monoclinic MgAl2GeO6 [C2/c] | DFT (r2SCAN) | O 2p orbital occupancy per atom 5.2 | occupied O 2p band center relative to the valence band maximum -2.87 eV
Cu2ScCrO4 [P-3m1] | r2SCAN+U | Cu 3d orbital occupancy per atom 9.6 | occupied Cu 3d band center relative to the valence band maximum -1.43 eV | Sc 3d orbital occupancy per atom 1.2 | occupied Sc 3d band center relative to the valence band maximum -4.59 eV | Cr 3d orbital occupancy per atom 4.1 | occupied Cr 3d band center relative to the valence band maximum -2.91 eV
trigonal LaRh2O6 [P-31m] | DFT (r2SCAN) | La 5d orbital occupancy per atom 1.0 | occupied La 5d band center relative to the valence band maximum -3.89 eV | La 4f orbital occupancy per atom 0.2 | occupied La 4f band center relative to the valence band maximum -2.65 eV | Rh 4d orbital occupancy per atom 6.8 | occupied Rh 4d band center relative to the valence band maximum -3.74 eV
tetragonal LaMg6Zn2 [P4/mmm] | DFT (r2SCAN) | La 5d orbital occupancy per atom 2.9 | normalized first moment of the occupied La 5d projected density of states about EF -1.34 eV | La 4f orbital occupancy per atom 0.1 | normalized first moment of the occupied La 4f projected density of states about EF -0.99 eV | Zn 3d orbital occupancy per atom 10 | normalized first moment of the occupied Zn 3d projected density of states about EF -7.23 eV